Computed values

The C_Al defect in wurtzite aluminum nitride (charge +2, spin 1/2, about Cs symmetry, nucleus: Al with 4 N at 1.85 to 2.04 Å, 5.15 Å from the atom with the most spin, mean of 2 alike) was studied in HSE (remark: the isotropic part lacks core polarization), where its isotropic hyperfine parameter a for ²⁷Al equals -1.67 MHz and its ²⁷Al anisotropic hyperfine constant b (A∥ = a + 2b) equals 0.27 MHz. an isolated pair of neutral F and Ta atoms (lowest electronic state found, classical scattering by the repulsive part of the potential, by centre-of-mass energy) was studied in scalar-relativistic ωB97M-V (remark: not checked against measurements), where its transport cross section at 100 eV equals 2.90 Å², its transport cross section at 300 eV equals 1.81 Å², its transport cross section at 1000 eV equals 0.964 Å² and its transport cross section at 3000 eV equals 0.476 Å². Sb on Si's site in Si2N2O in Cmc21 (charge 0, spin 1/2, about C1 symmetry, nucleus: Si with 1 O at 1.60 Å and 3 N at 1.69 to 1.75 Å, 3.07 Å from the atom with the most spin) was studied in HSE (remark: the isotropic part lacks core polarization), where its ²⁹Si A-tensor principal component of least magnitude equals 4.27 MHz, its intermediate-magnitude principal value of the ²⁹Si hyperfine tensor equals 7.91 MHz and its largest-magnitude principal component of A(²⁹Si) equals 8.78 MHz. the gas-phase dissociative electron attachment e⁻ + FeCl(CO) → FeCl⁻ + CO was studied in PBE0-D3(BJ)//ωB97X-D3(BJ) (remark: not checked against measurements), where its thermodynamic threshold energy at 0 K equals 0.17 eV.